Relaxed structures from a DFT study of B on Te's site in Mg3CdTe4 (P-43m)

They can include metastable forms and reference structures, such as a clean host or a free molecule. Learned potentials proposed many of the starting structures, and made any amorphous part.

A periodic cell (BCd6Mg18Te23, charge -3), relaxed in r2SCAN+rVV10 with forces of up to 0.14 eV/Å left:
48
Lattice="6.4584 -6.4584 6.4584 6.4584 -6.4584 -6.4584 6.4584 12.9167 0" pbc="T T T"
Cd 6.999 -5.989 -5.967
Te 11.341 4.883 -4.908
Te 8.089 1.596 -4.845
B 8.208 -4.712 -4.683
Mg 9.366 -6.149 -3.526
Mg 6.774 -3.544 -3.533
Mg 12.835 -3.241 -3.233
Mg 9.672 -0.072 -3.233
Mg 6.441 3.175 -3.229
Mg 12.897 3.307 -3.246
Mg 9.77 6.438 -3.246
Te 8.143 -8.08 -1.666
Te 11.252 -4.885 -1.659
Te 4.848 -4.776 -1.672
Te 8.039 -1.666 -1.655
Te 14.555 -1.654 -1.67
Te 11.272 1.631 -1.654
Te 8.081 4.832 -1.659
Te 4.765 1.673 -1.619
Mg 9.757 -9.688 -0.056
Cd 6.476 -6.446 -0.069
Mg 9.666 -3.256 -0.055
Mg 3.241 -3.166 -0.055
Cd 12.872 -6.546 -0.034
Mg 16.17 -3.216 0.038
Cd 6.382 -0.043 -0.037
Cd 12.937 0.001 -0.013
Mg 9.669 3.229 -0.003
Cd 6.429 6.45 0.039
Mg 2.886 2.886 0.292
Te 8.089 -4.829 1.649
Te 11.276 -1.645 1.618
Te 8.058 1.634 1.621
Te 14.581 1.63 1.625
Te 4.766 4.772 1.573
Te 11.277 4.829 1.624
Te 8.092 8.128 1.624
Te 11.31 -8.162 1.687
Te 4.763 -1.6 1.684
Mg 9.695 -6.513 3.244
Mg 6.393 -3.23 3.246
Mg 9.635 -0.029 3.228
Mg 12.967 3.261 3.236
Mg 9.716 6.525 3.244
Te 8.129 -1.701 4.833
Te 11.271 1.633 4.788
Te 14.48 4.886 4.863
Te 11.355 8.008 4.88

A periodic cell (BCd6Mg18Te23, charge -1, atomic moments summing to 0.9 μB), relaxed in r2SCAN+rVV10 with forces of up to 0.10 eV/Å left:
48
Lattice="6.4584 -6.4584 6.4584 6.4584 -6.4584 -6.4584 6.4584 12.9167 0" pbc="T T T"
Cd 6.675 -6.193 -6.022
B 8.093 -4.836 -4.91
Te 11.275 4.82 -4.856
Te 11.285 -1.636 -4.831
Mg 9.491 -6.15 -3.521
Mg 6.734 -3.465 -3.523
Mg 12.932 3.27 -3.252
Mg 9.718 6.462 -3.25
Mg 9.68 -0.011 -3.234
Mg 6.414 3.192 -3.187
Te 8.143 -7.98 -1.751
Te 4.909 -4.779 -1.736
Te 11.24 -4.849 -1.693
Te 8.075 -1.706 -1.709
Te 14.551 -1.636 -1.652
Te 11.342 -11.343 -1.559
Te 11.293 1.642 -1.65
Te 4.737 1.656 -1.553
Te 8.095 4.821 -1.649
Te 1.553 -1.553 -1.547
Mg 9.711 -9.641 -0.087
Cd 12.865 -6.517 -0.05
Mg 3.265 -3.187 -0.083
Cd 6.419 -0.069 -0.061
Cd 6.471 -6.441 -0.044
Mg 9.679 -3.247 -0.017
Mg 16.128 -3.243 0.009
Cd 12.928 0.01 0.009
Mg 9.682 3.214 0.008
Cd 6.472 6.469 0.004
Mg 3.057 3.025 0.362
Te 14.496 -4.85 1.624
Te 11.277 -1.648 1.635
Te 8.081 1.571 1.619
Te 14.569 1.683 1.617
Te 11.291 4.834 1.618
Te 8.142 8.114 1.615
Te 11.317 -8.161 1.665
Te 8.093 -4.829 1.661
Te 4.764 -1.593 1.666
Mg 6.452 3.215 3.216
Mg 9.688 -6.513 3.269
Mg 6.413 -3.226 3.267
Mg 9.656 -0.06 3.273
Mg 12.942 3.272 3.259
Mg 9.729 6.489 3.252
Te 11.271 1.628 4.81
Te 8.132 -1.746 4.92

A periodic cell (BCd6Mg18Te23, charge +1, atomic moments summing to 0.9 μB), relaxed in r2SCAN+rVV10 with forces of up to 0.11 eV/Å left:
48
Lattice="6.4584 -6.4584 6.4584 6.4584 -6.4584 -6.4584 6.4584 12.9167 0" pbc="T T T"
Te 11.288 -1.636 -4.815
Te 11.877 5.425 -4.471
B 7.039 -5.876 -4.345
Mg 6.52 -3.716 -3.359
Mg 9.197 -6.394 -3.347
Mg 9.615 -0.043 -3.238
Mg 13.028 3.252 -3.055
Mg 9.709 6.603 -3.069
Te 11.115 -4.885 -1.766
Te 8.031 -1.809 -1.787
Te 14.494 -1.605 -1.678
Te 4.896 1.578 -1.732
Te 11.237 1.627 -1.685
Te 8.101 4.828 -1.662
Te 8.168 -8.128 -1.42
Te 4.789 -4.735 -1.423
Mg 3.607 3.583 -0.439
Mg 15.981 -3.391 -0.255
Cd 12.793 -6.438 -0.077
Mg 9.674 -3.234 -0.057
Cd 6.486 -0.133 -0.079
Cd 12.887 0.047 0.003
Mg 9.68 3.224 -0.02
Cd 6.532 6.462 0.05
Mg 9.808 -9.722 0.092
Mg 3.2 -3.106 0.103
Cd 12.907 6.456 0.07
Te 8.112 -4.791 1.648
Te 14.543 -4.833 1.567
Te 11.267 -1.631 1.589
Te 8.064 1.601 1.556
Te 14.579 1.614 1.648
Te 11.254 4.791 1.647
Te 11.472 -8.21 1.676
Te 4.704 -1.436 1.688
Te 8.089 8.138 1.689
Mg 9.765 -6.508 3.098
Mg 6.402 -3.142 3.111
Mg 12.947 -3.196 3.15
Mg 9.7 0.045 3.157
Mg 6.424 3.134 3.21
Mg 12.952 3.263 3.201
Mg 9.713 6.461 3.218
Te 8.05 -1.573 4.75
Te 8.165 -8.052 4.763
Te 4.863 -4.766 4.763
Te 11.361 1.615 4.808
Cd 6.851 -6.068 6.231

A periodic cell (BCd6Mg18Te23, charge +3), relaxed in r2SCAN+rVV10 with forces of up to 0.11 eV/Å left:
48
Lattice="6.4584 -6.4584 6.4584 6.4584 -6.4584 -6.4584 6.4584 12.9167 0" pbc="T T T"
Cd 6.523 -6.353 -6.23
Te 8.229 1.541 -4.848
Te 11.342 4.836 -4.811
Te 11.453 -1.678 -4.715
Mg 6.639 3.199 -3.287
Mg 9.702 6.428 -3.251
Mg 9.795 -0.03 -3.221
Mg 12.885 3.174 -3.208
Mg 10.128 -6.997 -2.806
Mg 6.041 -2.914 -2.828
Te 11.045 -10.762 -1.87
Te 8.224 -1.761 -1.718
Te 4.989 1.572 -1.749
Te 11.422 -4.93 -1.619
Te 14.629 -1.668 -1.568
Te 11.3 1.6 -1.583
Te 8.166 4.793 -1.635
Te 14.363 4.937 -1.63
Te 11.193 8.034 -1.542
Te 8.028 11.326 -1.468
B 12.873 -10.761 -0.576
Mg 3.759 3.349 -0.155
Cd 6.733 0.045 -0.149
Mg 9.741 -3.367 -0.035
Mg 16.236 -3.244 0.01
Cd 12.944 -0.056 -0.021
Mg 9.771 3.277 0.01
Mg 15.808 3.358 0.117
Cd 6.642 6.4 0.077
Mg 9.621 9.661 0.066
Cd 12.843 6.524 0.152
Cd 12.801 -6.454 0.298
Te 4.845 -1.431 1.378
Te 11.355 -1.793 1.586
Te 8.196 1.616 1.626
Te 11.041 -8.069 1.746
Te 8.103 -4.785 1.668
Te 14.486 1.576 1.699
Te 11.344 4.785 1.747
Te 8.153 8.07 1.759
Mg 10.257 0.334 2.82
Mg 6.471 -3.006 2.913
Mg 6.625 3.157 3.296
Mg 9.722 6.377 3.286
Mg 9.534 -6.405 3.388
Mg 12.97 3.216 3.37
Te 11.385 1.547 4.953
Te 7.622 -2.491 5.511

A periodic cell (BCd6Mg18Te23, charge -2, atomic moments summing to 0.4 μB), relaxed in r2SCAN+rVV10 with forces of up to 0.13 eV/Å left:
48
Lattice="6.4584 -6.4584 6.4584 6.4584 -6.4584 -6.4584 6.4584 12.9167 0" pbc="T T T"
Cd 6.771 -6.208 -5.848
B 8.081 -4.765 -4.781
Te 11.298 -1.628 -4.811
Te 11.259 4.795 -4.833
Mg 9.499 -6.177 -3.752
Mg 6.694 -3.391 -3.689
Mg 12.915 -3.244 -3.214
Mg 9.675 -0.017 -3.219
Mg 6.399 3.166 -3.184
Mg 12.935 3.273 -3.226
Mg 9.725 6.47 -3.235
Te 8.173 -7.981 -1.783
Te 11.227 -4.89 -1.752
Te 4.897 -4.745 -1.761
Te 8.049 -1.698 -1.726
Te 8.086 4.814 -1.651
Te 14.579 -1.629 -1.648
Te 11.289 1.637 -1.628
Te 11.374 -11.361 -1.51
Te 4.732 1.679 -1.519
Te 7.996 11.358 -1.531
Mg 9.701 -9.636 -0.106
Cd 12.836 -6.518 -0.075
Cd 6.486 -6.421 -0.118
Mg 9.671 -3.276 -0.089
Mg 3.269 -3.199 -0.09
Cd 6.439 -0.07 -0.064
Mg 16.129 -3.263 0.018
Cd 12.926 -0.011 0.023
Mg 9.684 3.228 0.025
Cd 6.467 6.471 0.009
Mg 3.016 2.977 0.486
Te 14.492 -4.865 1.622
Te 8.085 -4.819 1.636
Te 4.84 -1.668 1.645
Te 11.261 -1.684 1.615
Te 8.09 1.584 1.633
Te 14.567 1.67 1.617
Te 11.308 4.862 1.602
Te 8.134 8.115 1.624
Te 11.214 -8.073 1.651
Mg 12.954 3.286 3.248
Mg 9.642 -6.463 3.309
Mg 6.441 -3.254 3.306
Mg 9.643 -0.089 3.27
Mg 9.766 6.526 3.263
Te 11.273 1.623 4.788
Te 8.155 -1.751 4.945

A periodic cell (BCd6Mg18Te23, atomic moments summing to 1.3 μB), relaxed in r2SCAN+rVV10 with forces of up to 0.13 eV/Å left:
48
Lattice="6.4584 -6.4584 6.4584 6.4584 -6.4584 -6.4584 6.4584 12.9167 0" pbc="T T T"
Cd 6.686 -6.227 -6.24
B 8.064 -4.852 -4.853
Te 11.223 -1.706 -4.843
Te 11.352 4.904 -4.837
Mg 9.5 -6.284 -3.439
Mg 6.627 -3.421 -3.44
Mg 9.675 -0.013 -3.258
Mg 6.425 3.211 -3.2
Mg 12.923 3.239 -3.244
Mg 9.685 6.465 -3.237
Te 8.109 -8.023 -1.709
Te 4.879 -4.804 -1.706
Te 11.223 -4.849 -1.718
Te 8.082 -1.715 -1.719
Te 11.277 1.63 -1.657
Te 11.354 -11.277 -1.556
Te 1.632 -1.554 -1.557
Te 14.549 -1.631 -1.64
Te 4.771 1.635 -1.574
Te 8.096 4.811 -1.637
Cd 12.88 -6.462 -0.051
Cd 6.451 -0.075 -0.054
Mg 9.69 -9.631 -0.03
Cd 6.46 -6.448 -0.017
Mg 3.263 -3.233 -0.033
Mg 9.689 -3.245 -0.024
Mg 16.167 -3.186 0.025
Cd 12.922 0.019 0.01
Mg 9.689 3.209 0.014
Cd 6.446 6.418 0.023
Mg 3.041 3.028 0.177
Te 11.333 -8.131 1.647
Te 8.095 -4.821 1.648
Te 14.522 -4.814 1.616
Te 11.279 -1.644 1.629
Te 8.091 1.566 1.621
Te 14.549 1.69 1.642
Te 11.286 4.835 1.641
Te 8.119 8.081 1.631
Te 4.768 -1.6 1.651
Mg 9.714 -6.477 3.232
Mg 6.441 -3.201 3.236
Mg 6.463 3.212 3.208
Mg 9.693 -0.035 3.268
Mg 12.915 3.275 3.285
Mg 9.73 6.478 3.274
Te 8.113 -1.699 4.889
Te 11.281 1.636 4.854

A periodic cell (BCd6Mg18Te23, charge +2, atomic moments summing to 0.5 μB), relaxed in r2SCAN+rVV10:
48
Lattice="6.4584 -6.4584 6.4584 6.4584 -6.4584 -6.4584 6.4584 12.9167 0" pbc="T T T"
Cd 6.635 -6.33 -6.011
Te 8.189 1.557 -4.812
Te 11.295 4.818 -4.79
Te 11.52 -1.58 -4.67
Mg 6.181 -3.476 -3.908
Mg 12.898 3.144 -3.263
Mg 6.56 3.185 -3.277
Mg 9.702 -0.084 -3.164
Mg 9.677 6.442 -3.214
Mg 10.138 -6.927 -2.808
Te 8.018 -1.979 -2.033
Te 4.838 -4.76 -1.775
Te 14.357 4.948 -1.703
Te 11.441 -4.875 -1.619
Te 14.642 -1.655 -1.597
Te 4.977 1.573 -1.64
Te 11.292 1.588 -1.603
Te 8.122 4.792 -1.634
Te 11.188 -10.917 -1.414
Te 1.543 -1.506 -1.421
Cd 6.701 -0.214 -0.257
Mg 9.622 -3.294 -0.169
Mg 3.281 -3.208 -0.068
Mg 3.818 3.441 -0.095
Cd 6.344 -6.319 0.021
Mg 16.194 -3.249 0.028
Cd 12.94 -0.056 -0.008
Mg 9.755 3.269 0.006
Mg 15.773 3.436 0.135
Cd 6.708 6.479 0.107
B 12.917 -10.559 0.167
Cd 12.805 -6.493 0.279
Te 11.29 -1.802 1.547
Te 4.93 -1.581 1.514
Te 8.16 1.511 1.519
Te 8.06 -4.747 1.627
Te 14.445 1.613 1.726
Te 11.331 4.857 1.701
Te 8.303 8.133 1.735
Te 10.912 -7.923 1.764
Mg 10.236 0.34 2.822
Mg 6.426 -3.204 3.17
Mg 6.67 3.131 3.235
Mg 9.486 -6.29 3.43
Mg 12.943 3.297 3.375
Mg 9.824 6.458 3.388
Te 11.385 1.573 4.952
Te 7.675 -2.445 5.658

A periodic cell (BCd6Mg18Te23, charge +5), relaxed in r2SCAN+rVV10:
48
Lattice="6.4584 -6.4584 6.4584 6.4584 -6.4584 -6.4584 6.4584 12.9167 0" pbc="T T T"
Te 11.233 4.791 -4.776
Te 11.086 -1.829 -4.62
Mg 9.64 0.332 -3.302
Mg 12.885 3.204 -3.26
Mg 9.567 6.397 -3.275
Mg 9.925 -6.945 -2.999
Mg 5.935 -3.094 -3.011
B 10.049 -2.89 -2.992
Te 11.09 -4.555 -1.994
Te 8.336 -1.921 -2.011
Te 4.81 1.512 -1.748
Te 11.244 -11.239 -1.622
Te 14.576 -1.586 -1.62
Te 11.313 1.623 -1.644
Te 8.024 4.73 -1.648
Te 14.451 4.788 -1.607
Te 11.167 7.94 -1.586
Te 8.072 11.177 -1.636
Mg 3.503 3.531 -0.519
Cd 6.807 6.795 -0.334
Mg 9.789 3.301 -0.093
Mg 16.156 -3.183 -0.038
Cd 12.884 -0.033 -0.02
Mg 15.962 3.086 -0.013
Cd 12.836 6.381 0.046
Mg 9.597 9.583 0.01
Mg 9.639 -3.301 0.18
Cd 6.149 0.346 0.347
Cd 13.195 -6.812 0.381
Te 14.453 -4.711 1.532
Te 4.872 -1.762 1.534
Te 8.259 1.597 1.492
Te 11.106 -8.12 1.552
Te 8.024 -4.907 1.606
Te 11.239 -1.65 1.596
Te 14.445 1.561 1.655
Te 11.253 4.787 1.673
Te 8.08 8.06 1.711
Mg 6.844 3.239 3.123
Mg 9.522 -6.525 3.212
Mg 6.453 -3.358 3.201
Mg 12.84 -3.208 3.182
Mg 9.716 -0.014 3.181
Mg 12.845 3.158 3.212
Mg 9.718 6.442 3.226
Te 7.971 -1.579 4.711
Te 11.197 1.589 4.846
Cd 12.508 6.057 6.09

A periodic cell (BCd6Mg18Te23, charge +4, atomic moments summing to 0.4 μB), relaxed in r2SCAN+rVV10 with forces of up to 0.14 eV/Å left:
48
Lattice="6.4584 -6.4584 6.4584 6.4584 -6.4584 -6.4584 6.4584 12.9167 0" pbc="T T T"
Te 11.215 4.79 -4.773
Te 11.105 -1.822 -4.642
Mg 9.676 0.235 -3.276
Mg 12.89 3.211 -3.256
Mg 9.566 6.416 -3.253
B 9.857 -3.113 -3.194
Mg 9.965 -6.828 -2.997
Mg 6.025 -3.013 -2.997
Te 8.338 -1.901 -1.975
Te 11.119 -4.563 -1.937
Te 4.798 1.513 -1.729
Te 14.479 4.814 -1.651
Te 11.243 -11.239 -1.644
Te 14.584 -1.59 -1.62
Te 11.313 1.635 -1.638
Te 8.034 4.741 -1.621
Te 11.204 7.974 -1.63
Te 8.074 11.191 -1.646
Mg 3.482 3.491 -0.398
Cd 6.681 6.671 -0.206
Mg 9.775 3.277 -0.055
Mg 16.127 -3.205 -0.018
Cd 12.889 -0.03 -0.019
Mg 15.977 3.124 -0.033
Cd 12.867 6.404 0.018
Mg 9.604 9.566 -0.019
Mg 9.673 -3.258 0.133
Cd 13.139 -6.712 0.285
Cd 6.238 0.267 0.269
Te 11.128 -8.11 1.534
Te 4.838 -1.744 1.526
Te 8.225 1.61 1.548
Te 8.049 -4.874 1.589
Te 14.481 -4.739 1.591
Te 11.262 -1.637 1.625
Te 14.468 1.58 1.642
Te 11.28 4.802 1.663
Te 8.071 8.062 1.693
Mg 9.541 -6.514 3.185
Mg 6.444 -3.332 3.169
Mg 12.849 -3.218 3.212
Mg 9.702 -0.023 3.207
Mg 12.854 3.15 3.218
Mg 6.747 3.254 3.157
Mg 9.708 6.443 3.214
Te 7.984 -1.616 4.729
Te 11.205 1.59 4.862
Cd 12.494 6.054 6.085

A periodic cell (BCd6Mg18Te23, charge +5), relaxed in r2SCAN+rVV10 with forces of up to 0.12 eV/Å left:
48
Lattice="6.4584 -6.4584 6.4584 6.4584 -6.4584 -6.4584 6.4584 12.9167 0" pbc="T T T"
Te 11.2 4.8 -4.771
Te 11.133 -1.879 -4.638
Mg 9.661 0.249 -3.3
Mg 12.846 3.206 -3.257
Mg 9.528 6.393 -3.26
Mg 5.862 -3.112 -3.063
Mg 9.893 -6.942 -2.981
B 10.078 -2.951 -3.023
Te 8.326 -2.018 -2.087
Te 11.143 -4.584 -2.004
Te 4.773 1.513 -1.756
Te 14.565 -1.591 -1.608
Te 11.287 1.606 -1.646
Te 17.669 1.696 -1.646
Te 7.985 4.731 -1.629
Te 14.398 4.806 -1.609
Te 11.117 7.954 -1.577
Mg 3.482 3.547 -0.533
Cd 6.744 6.786 -0.317
Mg 9.763 3.289 -0.1
Mg 16.133 -3.196 -0.023
Cd 12.864 -0.033 -0.015
Mg 15.922 3.101 -0.034
Mg 9.538 9.592 0.014
Mg 9.64 -3.32 0.132
Cd 12.791 6.399 0.061
Cd 13.178 -6.788 0.376
Cd 6.089 0.356 0.351
Te 11.062 -8.087 1.519
Te 4.818 -1.756 1.538
Te 8.251 1.546 1.457
Te 8.001 -4.884 1.587
Te 14.477 -4.742 1.573
Te 11.24 -1.69 1.579
Te 14.431 1.565 1.651
Te 11.218 4.785 1.674
Te 8.033 8.057 1.714
Mg 6.901 3.208 3.114
Mg 9.473 -6.513 3.203
Mg 6.431 -3.337 3.184
Mg 12.839 -3.231 3.188
Mg 9.713 -0.047 3.158
Mg 12.822 3.154 3.205
Mg 9.683 6.447 3.223
Te 7.945 -1.565 4.705
Te 11.16 1.585 4.829
Te 14.484 4.73 4.818
Cd 12.452 6.07 6.079

A periodic cell (BCd6Mg18Te23, charge +4, atomic moments summing to 0.4 μB), relaxed in r2SCAN+rVV10 with forces of up to 0.14 eV/Å left:
48
Lattice="6.4584 -6.4584 6.4584 6.4584 -6.4584 -6.4584 6.4584 12.9167 0" pbc="T T T"
Te 11.217 4.794 -4.773
Te 11.316 -1.803 -4.636
B 10.044 -3.256 -3.355
Mg 9.715 0.158 -3.287
Mg 12.884 3.216 -3.252
Mg 9.546 6.419 -3.28
Mg 9.896 -6.685 -3.099
Mg 5.924 -3.066 -3.086
Te 8.398 -2.141 -2.239
Te 11.254 -4.606 -1.94
Te 11.221 -11.217 -1.653
Te 4.805 1.503 -1.692
Te 14.465 4.89 -1.713
Te 14.63 -1.575 -1.581
Te 11.306 1.62 -1.648
Te 8.045 4.724 -1.642
Te 11.154 7.976 -1.618
Cd 6.719 6.698 -0.271
Mg 15.948 3.183 -0.087
Mg 3.483 3.316 -0.129
Mg 9.771 3.254 -0.054
Mg 9.662 -3.299 0.042
Mg 16.146 -3.235 0
Cd 12.869 -0.036 -0.011
Cd 12.857 6.421 0.013
Mg 9.59 9.602 -0.009
Cd 13.189 -6.768 0.317
Cd 6.227 0.286 0.322
Te 11.07 -8.057 1.509
Te 8.022 -4.831 1.579
Te 14.505 -4.774 1.62
Te 4.828 -1.729 1.557
Te 11.254 -1.702 1.578
Te 8.304 1.512 1.568
Te 14.469 1.604 1.602
Te 11.27 4.809 1.645
Te 8.06 8.067 1.685
Mg 9.514 -6.465 3.196
Mg 6.451 -3.291 3.213
Mg 12.837 -3.239 3.215
Mg 6.902 3.213 3.18
Mg 12.857 3.162 3.191
Mg 9.706 6.454 3.201
Mg 9.742 -0.15 3.271
Te 11.211 1.592 4.826
Te 14.517 4.753 4.803
Te 8.086 -1.754 4.863
Cd 12.456 6.06 6.066

A periodic cell (BCd6Mg18Te23, charge +3), relaxed in r2SCAN+rVV10 with forces of up to 0.18 eV/Å left:
48
Lattice="6.4584 -6.4584 6.4584 6.4584 -6.4584 -6.4584 6.4584 12.9167 0" pbc="T T T"
Te 11.269 4.667 -4.782
Te 10.961 -1.572 -4.677
B 9.335 -2.991 -3.746
Mg 6.858 -3.221 -3.469
Mg 12.992 3.108 -3.264
Mg 9.762 6.395 -3.207
Mg 9.593 0.326 -3.102
Mg 9.92 -6.999 -3.047
Te 10.526 -4.39 -2.356
Te 5.121 -4.859 -1.876
Te 8.084 -1.494 -1.663
Te 8.183 11.098 -1.685
Te 14.509 -1.691 -1.648
Te 11.36 1.676 -1.551
Te 14.551 4.648 -1.556
Te 8.105 4.732 -1.64
Te 4.519 1.719 -1.41
Cd 6.703 6.699 -0.317
Mg 9.861 9.478 -0.158
Mg 16.045 -3.275 0.028
Cd 12.909 -0.086 0.02
Cd 6.305 0.126 0.02
Cd 12.917 6.414 -0.037
Mg 9.537 -3.154 0.052
Mg 16.133 3.059 0.091
Mg 9.713 3.226 0.066
Mg 2.836 3.307 0.2
Cd 13.14 -6.728 0.362
Te 4.915 -1.811 1.519
Te 8.156 -4.947 1.601
Te 11.206 -1.658 1.633
Te 8.047 1.613 1.623
Te 11.32 4.82 1.645
Te 8.194 8.036 1.584
Te 11.277 -8.214 1.704
Te 14.344 -4.69 1.722
Te 14.546 1.478 1.686
Mg 6.459 3.3 3.121
Mg 6.494 -3.412 3.175
Mg 9.645 -0.019 3.217
Mg 12.905 3.134 3.16
Mg 9.689 6.378 3.237
Mg 9.709 -6.494 3.288
Mg 12.657 -3.189 3.409
Te 7.939 -1.622 4.785
Te 11.187 1.634 4.821
Te 11.306 8.028 4.852
Cd 12.565 5.887 6.053

A periodic cell (BCd6Mg18Te23, charge +2, atomic moments summing to 0.4 μB), relaxed in r2SCAN+rVV10 with forces of up to 0.21 eV/Å left:
48
Lattice="6.4584 -6.4584 6.4584 6.4584 -6.4584 -6.4584 6.4584 12.9167 0" pbc="T T T"
Te 11.345 4.781 -4.868
Te 10.479 -2.399 -4.422
B 9.439 -4.124 -3.363
Mg 9.434 -6.431 -3.346
Mg 12.966 3.178 -3.257
Mg 9.773 6.496 -3.339
Mg 9.437 -0.02 -3.163
Mg 12.915 -3.234 -3.147
Mg 7.115 -3.502 -3.006
Te 4.8 1.606 -1.753
Te 11.25 1.581 -1.775
Te 8.182 4.776 -1.781
Te 4.975 -4.849 -1.745
Te 14.549 -1.598 -1.661
Te 11.075 -4.704 -1.62
Te 14.583 4.762 -1.636
Te 7.945 -1.442 -1.351
Mg 3.298 3.482 -0.539
Cd 6.866 6.808 -0.485
Mg 3.384 -3.266 -0.084
Cd 12.883 0.035 -0.07
Mg 9.747 3.216 -0.081
Mg 9.785 -9.69 0.029
Cd 12.773 -6.601 0.015
Mg 16.092 -3.219 0.002
Cd 12.929 6.406 -0.042
Mg 9.594 -3.078 0.127
Cd 6.271 0.167 0.179
Te 14.459 -4.878 1.508
Te 14.575 1.608 1.549
Te 8.139 -4.921 1.606
Te 8.046 1.797 1.599
Te 11.3 4.789 1.58
Te 8.164 8.105 1.559
Te 11.569 -8.4 1.746
Te 4.7 -1.587 1.67
Te 11.307 -1.55 1.652
Mg 9.83 -6.605 3.059
Mg 6.438 -3.287 3.061
Mg 12.911 -3.238 3.133
Mg 9.649 0.11 3.095
Mg 12.938 3.18 3.114
Mg 9.689 6.405 3.137
Te 7.928 -1.497 4.594
Te 8.213 -8.2 4.695
Te 11.267 8.101 4.72
Te 11.23 1.675 4.78
Cd 12.592 6.019 5.922

A periodic cell (BCd6Mg18Te23, charge +2, atomic moments summing to 0.4 μB), relaxed in r2SCAN+rVV10 with forces of up to 0.26 eV/Å left:
48
Lattice="6.4584 -6.4584 6.4584 6.4584 -6.4584 -6.4584 6.4584 12.9167 0" pbc="T T T"
Te 8.139 1.52 -4.661
Te 11.157 4.842 -4.739
B 9.603 -3.49 -4.101
Mg 9.834 -5.819 -3.43
Mg 9.513 6.544 -3.263
Mg 9.894 -0.047 -3.24
Mg 12.926 3.355 -3.172
Mg 5.929 -3.038 -2.955
Te 8.541 -2.442 -2.391
Te 8.141 -7.729 -1.891
Te 4.759 1.541 -1.7
Te 17.586 1.761 -1.724
Te 8.034 4.785 -1.657
Te 14.645 -1.608 -1.567
Te 11.322 1.666 -1.62
Te 11.621 -5.011 -1.472
Te 11.067 8.046 -1.503
Mg 15.941 3.408 -0.166
Cd 6.428 6.469 -0.144
Mg 9.861 -3.466 -0.04
Cd 12.917 -0.011 -0.003
Mg 9.679 3.232 -0.03
Cd 12.903 6.428 -0.032
Mg 16.068 -3.303 0.107
Mg 3.075 2.897 0.061
Mg 9.486 9.703 0.087
Cd 13.117 -6.67 0.188
Cd 6.144 0.306 0.331
Te 11.124 -8.089 1.589
Te 7.995 -4.748 1.569
Te 11.272 -1.699 1.568
Te 8.21 1.535 1.641
Te 14.484 1.742 1.554
Te 11.24 4.839 1.607
Te 4.647 -1.564 1.679
Te 4.887 4.509 1.737
Te 7.89 8.058 1.656
Mg 9.612 6.478 3.147
Mg 9.503 -6.442 3.153
Mg 12.874 -3.262 3.209
Mg 6.403 -3.153 3.196
Mg 12.8 3.189 3.208
Mg 9.693 -0.193 3.271
Mg 6.675 3.107 3.392
Te 11.151 1.597 4.83
Te 14.431 4.837 4.822
Te 8.132 -1.826 4.903
Cd 12.316 6.122 6.051

A periodic cell (BCd6Mg18Te23, charge +3), relaxed in r2SCAN+rVV10 with forces of up to 0.19 eV/Å left:
48
Lattice="6.4584 -6.4584 6.4584 6.4584 -6.4584 -6.4584 6.4584 12.9167 0" pbc="T T T"
Te 8.014 1.584 -4.798
Te 11.414 -1.884 -4.67
Te 11.184 4.831 -4.729
B 10.032 -3.644 -3.645
Mg 9.699 -6.112 -3.521
Mg 9.778 0.014 -3.337
Mg 9.522 6.524 -3.28
Mg 12.907 3.306 -3.181
Mg 5.9 -2.964 -3.084
Te 8.524 -2.389 -2.399
Te 8.099 -7.782 -1.868
Te 11.402 -4.699 -1.806
Te 11.174 -11.154 -1.668
Te 11.275 1.618 -1.674
Te 4.771 1.543 -1.633
Te 8.083 4.747 -1.648
Te 11.11 8.085 -1.598
Te 14.701 -1.542 -1.534
Mg 15.922 3.364 -0.155
Cd 6.595 6.547 -0.178
Cd 12.877 6.475 -0.051
Mg 9.751 -3.319 0.019
Cd 12.88 0.003 -0.015
Mg 9.737 3.21 -0.017
Cd 13.049 -6.641 0.052
Mg 16.115 -3.276 0.095
Mg 9.546 9.682 0.057
Mg 3.295 2.853 0.346
Cd 6.205 0.296 0.357
Te 11.049 -7.955 1.503
Te 7.979 -4.73 1.573
Te 11.278 -1.678 1.604
Te 14.469 1.718 1.557
Te 11.279 4.845 1.603
Te 4.752 -1.635 1.666
Te 8.295 1.477 1.668
Te 7.977 8.082 1.684
Mg 9.476 -6.383 3.197
Mg 12.853 -3.247 3.25
Mg 12.825 3.19 3.216
Mg 9.696 6.498 3.161
Mg 6.468 -3.173 3.289
Mg 6.899 3.23 3.29
Mg 9.723 -0.245 3.388
Te 14.468 4.829 4.832
Te 11.198 1.589 4.864
Te 8.207 -1.923 5.076
Cd 12.356 6.101 6.069
